DFT results

formula; symmetry; system; theory; remark; result
low-density amorphous structure of InGaZnO₄ at 5.24 grams per cubic centimetre; -; "O atom (bonded to 1 In, 1 Ga and 1 Zn; 3.47 Å from the defect) at an O vacancy holding two H (charge +2; as one H on metal and a hydroxyl; the missing O was bonded to 1 In, 1 Ga and 1 Zn; nearest metals Ga at 1.6 Å, Zn at 2.0 Å, Zn at 3.0 Å, In at 3.0 Å and In at 3.6 Å)"; DFT (r2SCAN); "such values missed their lab check; a learned potential made the glass"; "¹⁷O quadrupolar coupling constant C_Q 5.21 MHz; electric-field-gradient (EFG) asymmetry η 0.12"
amorphous SiO₂ surface with an OH density of 4.1 nm⁻²; -; "reaction C6H15OSi* + H* → C6H16OSi at a full inhibitor layer of butyl(dimethylamino)dimethylsilane (bound by SiMe2(nBu)(NMe2) + H* → SiC6H15* + C2H7N; 2.1 per nm²), 1.45 nm² cell"; rev-vdW-DF2//r2SCAN+rVV10; "r2SCAN+rVV10 missed its lab check on layers' densities and losses; a higher saddle may lie on the way; an unconfirmed saddle; one patch of a glass that a learned potential made; the saddle covers only part of the step; the slab has a lower form"; activation energy 1.84 eV
aqueous cleavage of the Zn-O bond of Zn(OH)(H2O)2-OGa(OH)2(H2O) (a cluster model of an oxide of In, Ga, Zn or Sn, such as IGZO or ITO) by oxalic acid; -; 3 further explicit waters, etchant at 1 mol/L, a path on which the metal first binds the new group; PBE0-D3(BJ)/SMD//B3LYP-D4; "this method missed its lab check; the metal has fewer neighbors than in many solids, so may react far more easily than its film; the metal may hold too few waters; ωB97M-V's barriers on metals are below measured ones; forms with a further bridge, which can be much lower, were left out"; "free energy of activation ΔG_act (25 °C, max. rise from reactants or any prior minimum) 25.3 kJ/mol; log₁₀(k_TST/s⁻¹) per bond (25 °C, [etchant] = 1 M) 8.4"
HfO₂(001) (monoclinic phase, bare surface); -; etch step Cl2(g) → Cl (on 1 Hf and 1 O) + Cl (on 2 Hf) (Cl2 breaking its Cl-Cl bond), 1.06 nm² cell; rev-vdW-DF2//r2SCAN+rVV10; "not checked against measurements; the surface is metastable, as it has a lower form"; "adsorption energy E_ads prior to reaction, with negative values for exothermic adsorption -0.70 eV; reaction energy from the separated reactants to the product -1.51 eV"
tetragonal tungsten disilicide (WSi₂); #139; free-standing [110] NW (diameter 1.26 nm), 42 atoms per repeat, as W14Si28; DFT (r2SCAN); "magnetic here, unlike the bulk, perhaps spuriously; functionals differ widely on its moments; its moments gain little, and may vanish with more k-points"; g(E_F), electronic density of states per atom at the Fermi level 0.317 states/(eV atom)
aqueous cleavage of the Si-N bond of Si(NH2)3-N(SiH3)2 (a cluster model of silicon nitride) by acetic acid; -; 3 further explicit waters, etchant at 1 mol/L, associative path; LC-ωPBE-D3(BJ)/SMD//B3LYP-D4; this method missed its lab check; "free energy of the pre-reaction complex with respect to the isolated reactants at 25 °C -3.7 kJ/mol; Gibbs energy of activation Δ‡G for TS1 measured from the isolated reactants (formation of the Si-O bond, 25 °C) 38.7 kJ/mol; Gibbs energy change from the separated reactants to the first intermediate (adduct) at 25 °C -0.1 kJ/mol; relative Gibbs energy of TS2 (3 H transfers, 25 °C, separated reactants = 0) 39.2 kJ/mol; Gibbs free energy of the second intermediate (adduct) relative to the separated reactants at 25 °C -50.3 kJ/mol; ΔG(TS3, Si–O formation) vs. separated reactants at 25 °C 1.4 kJ/mol"
tetragonal (P42/nmc) Hf0.5Zr0.5O2 with Ge on 3.12% of the cation sites; -; stress-free, one quasi-random Zr16Hf15GeO64 cell; hybrid DFT (HSE06); "the same calculation in r2SCAN+rVV10 missed its lab check; functionals disagree widely"; "average low-frequency dielectric constant at constant strain 53.9; minimum principal value of the static relative permittivity tensor at fixed strain 18.8; intermediate principal static dielectric constant (strain-clamped) 69.9; largest principal static dielectric constant at fixed strain 72.9"
O vacancy–N complex near the amorphous Al₂O₃/bixbyite In₂O₃(001) interface; -; 1.9 Å into the amorphous Al2O3 from interface 1; hybrid DFT (HSE06); "one site in one model; includes a wider rearrangement of the stack; a lower structure may be missing; not checked against measurements"; "ΔE_r (exothermic if negative) for passivation with N₂ molecules as the atom source or sink, at ε_F = midgap of In₂O₃ (bixbyite) 3.96 eV; passivation reaction energy (negative if exothermic) from NH3, releasing 3/2 H2 (Fermi level at mid-gap of bixbyite In2O3) 5.08 eV"
reaction HCl + Y(OH)₂(OYCl₂(H₂O))(H₂O) → YCl₃(H₂O) + Y(OH)₃(H₂O) in water; -; undissociated molecules at 1 mol/L in pure water, no explicit solvent; PBE0-D3(BJ)/SMD//B3LYP-D4; checked against only a few measurements; Gibbs free energy of reaction at 25 °C -19.0 kJ/mol
ZrO₂ (polar orthorhombic Pca2₁) doped with Sr on 3.12% of the cation sublattice and charge-balanced by vacancies on 1.56% of O sites; -; (001) film at +3% biaxial strain, one quasi-random Zr31SrO63 cell, single domain, axis 1 the long one and 3 along the polarization as counted from fluorite; r2SCAN+rVV10; -; "piezoelectric tensor component e33 at fixed internal coordinates 0.53 C/m2; internal-strain term of e33 -3.05 C/m2; frozen-ion elastic constant C33 385 GPa"
H at an interstitial site in amorphous In-Ga oxide (In:Ga = 2:1 at. ratio); -; 180-atom sample no. 8; DD-PBE0 + transition-state theory with r2SCAN prefactors; "a learned potential made the glass; the activation energy is too high, to judge by measurements"; "log₁₀(D / cm² s⁻¹) in charge state +1 at 100 °C -19.6; log₁₀(D / cm² s⁻¹) in charge state +1 at 200 °C -15.7; log₁₀(D / cm² s⁻¹) in charge state +1 at 300 °C -13.2; log₁₀(D / cm² s⁻¹) in charge state +1 at 400 °C -11.4"
Mo(cyclo-CCHCHCHCHCH)* → Mo* + cyclo-CCHCHCHCHCH* on Mo(110); -; -; optB88-vdW//rev-vdW-DF2; "the same calculation in rev-vdW-DF2 missed its lab check; the top lies below the separated reactants or products"; barrier height from the adsorbed reactant to the transition state 0.51 eV
one Au atom on free-standing graphene with a six-atom hole (one ring) whose 6 rim atoms are replaced by N; -; -; HSE06+rVV10 on r2SCAN+rVV10 geometries; the same calculation in r2SCAN+rVV10 missed its lab check; "−ΔE_ads at the most stable site, relative to the free atom 2.22 eV; energy at the global minimum site vs. adatom on the pristine sheet -1.91 eV"
wurtzite-type ZnO; -; (0001) film at -2% biaxial strain, uniform polarization reversal through the layered hexagonal structure; DFT (LDA); not checked against measurements; energy barrier for polarization reversal 404.8 meV per formula unit
gaseous FeCpCl(CO); -; name: carbonylchloro(cyclopentadienyl)iron; r2SCAN-D4//ωB97X-D3(BJ); a ground state's spin is unsure; quintet–triplet electronic energy gap (E_Q − E_T) 0.44 eV
gas-phase reaction GaEt3 + H2O → GaEt2(OH) + C2H6; -; -; r2SCAN-D4//PBE0-D3(BJ); "not checked against measurements; the barrier from the reactants' complex may be much higher"; enthalpy of activation at 298 K (one step, relative to separated reactants) 22.6 kJ/mol
bis(N,N'-diisopropylacetamidinato)cobalt adsorbed on hydroxylated α-Al2O3(0001), with 15.3 bridging OH per nm²; -; coverage 0.73 per nm², intact; r2SCAN+rVV10; -; "deformation energy of the substrate 0.04 eV; adsorbate distortion energy 0.11 eV; adsorbate-slab interaction energy, excluding deformation energies -1.39 eV; nonlocal correlation contribution to the adsorption energy (dispersion) -0.90 eV"
CH₃COOH(aq) + Si(OH)₂(OSiH₃)₂(aq) → Si(OH)₂(OSiH₃)(OC(O)(CH₃))(aq) + SiH₃(OH)(aq); -; undissociated molecules at 1 mol/L in pure water, no explicit solvent; LC-ωPBE-D3(BJ)/SMD//B3LYP-D4; checked against only a few measurements; Gibbs free energy of reaction at 25 °C 30.6 kJ/mol
reaction Rh(EtCp)(cod)* + O* → Rh(cod)* + cyclo[C(CH2CH3)(O)CHCHCHCH]* on Rh(111); -; cod: 1,5-cyclooctadiene; optB88-vdW//rev-vdW-DF2; this method puts whole depositions too far uphill; reaction energy with each species adsorbed separately -1.08 eV
cubic BRh₆Ti₂; #225; r2SCAN structure; hybrid DFT (HSE06); -; product of bulk resistivity and electron mean free path, ρ₀λ, for constant mean free path 11.9 ×10⁻¹⁶ Ω m²
tetragonal niobium trialuminide (NbAl₃); #139; F diffusing interstitially, in the fastest direction, within the (001) plane; r2SCAN+rVV10 + harmonic transition-state theory on rescaled r2SCAN geometries and vibrations; "not checked against measurements; a lower path may have been missed; the barrier differs much at the rougher settings that chose the path"; "log10 diffusivity (m²/s, T = 100 °C) -12.4; log10 diffusivity (m²/s, T = 400 °C) -9.8; log10 diffusivity (m²/s, T = 800 °C) -8.6; diffusion activation energy Q (from the slope of the Arrhenius plot at 400 °C) 0.43 eV; log₁₀ of the diffusivity prefactor in m²/s at 400 °C -6.5"
pristine W(110); -; As atom (bonded to 4 W of the surface) of reacted AsH3 (split into As (on W) and 3 × H (on W)), coverage 0.88 per nm²; RPBE ΔSCF on r2SCAN+rVV10 geometries; "its lab check passed, but had no case like this; its calibration, in a metal, may not carry over; other products may be lower"; As 3d5/2 XPS peak position on a Fermi-referenced binding-energy scale calibrated with one measured line 40.35 eV
CuAl; C2/m; off-center Cl on Cu's site, the 2a Cu site, cell with β = 125°; DFT (PBEsol); not checked against measurements; "relative formation energy of Cl (most stable site = 0) under extreme Cu-rich conditions, at which a native defect forms at no energy cost 0.92 eV; relative formation energy of Cl (most stable site = 0) under extreme Al-rich conditions, at which a native defect forms at no energy cost 0.75 eV; E_f − E_f,min for Cl sites at mid-range chemical potentials 0.75 eV"
delta′-Al₃Li; #221; averaged over orientations, single crystal with fully diffuse surfaces; r2SCAN + a Boltzmann size-effect model; "not checked against measurements; its bulk resistivity comes from a calculation that missed its lab check"; "resistivity of a 5 nm wide square wire at 295 K 20.5 μΩ-cm; resistivity of a 10 nm wide square wire at 295 K 12.6 μΩ-cm; resistivity of a 20 nm wide square wire at 295 K 8.50 μΩ-cm; resistivity of a 50 nm wide square wire at 295 K 6.05 μΩ-cm"
ZrO₂:Al (18.8 cat%) in the monoclinic P21/c phase with compensating V_O on 4.69% of sites; -; stress-free, one quasi-random Zr26Al6O61 cell; DFT (LDA); not checked against measurements; ⟨ε_∞⟩ 4.93
gallium nitride (GaN); -; Ta on the Ga site (Ta_Ga); r2SCAN with HSE06 band edges + a polaron self-interaction correction; such peaks were too low in GaN; emission maximum assuming radiative hole capture by a center of charge +1 2.26 eV
reaction AlH3(N(CH3)3)* → AlH3* + N(CH3)3* on Al-terminated θ-CuAl2(001) precovered with 2.2 acac per nm²; -; 1.83 nm² cell, acac: acetylacetonate; harmonic transition-state theory on rev-vdW-DF2; "this method missed its lab check on clean surfaces' barriers; the layer has a lower arrangement that the search missed; the surface itself rearranges; the layer rearranges into a higher form than its reference, and a lower one may exist; only an estimate, as no saddle converged; may be too fast, as any rise to the separated fragments isn't counted"; log10 of the unblocked reaction probability per gas-surface encounter at 300 °C (no blocking by the layer) -1.2
gaseous Hf(OMe)4(NCMe); -; name: (acetonitrile)tetramethoxohafnium; r2SCAN-D4//ωB97X-D3(BJ); not checked against measurements; "IP_vert 7.92 eV; adiabatic ionization energy 7.60 eV; adiabatic electron affinity 0.51 eV; anion vertical electron detachment energy (VEDE) 2.18 eV"
conversion of H₂O₂ and SiH(SiH₃)₃ to H₂O and Si(OH)(SiH₃)₃ in an aqueous medium; -; undissociated molecules at 1 mol/L in pure water, no explicit solvent; DLPNO-CCSD(T)/CBS//B3LYP-D4 plus ωB97M-V/SMD solvation; checked against only a few measurements; Gibbs free energy of reaction at 25 °C -401.8 kJ/mol
stack of pseudomorphic Si on Si0.75Ge0.25(001); -; interface 2; DFT (r2SCAN); not checked against measurements; conduction band offset (CBM of Si less that of Si0.75Ge0.25) -0.19 eV
gas-phase dissociative electron attachment e⁻ + Si(NMe2)3(OMe) → Si(NMe2)2(OMe)⁻ + NMe2; -; -; r2SCAN-D4//ωB97X-D3(BJ); not checked against measurements; E_th (thermochemical, 0 K) 2.97 eV
rhombohedral yttrium oxyfluoride; #166; interstitial W (Wᵢ); hybrid DFT (HSE06); this charge state isn't settled; shortest W–O separation, defect charge 0 2.24 Å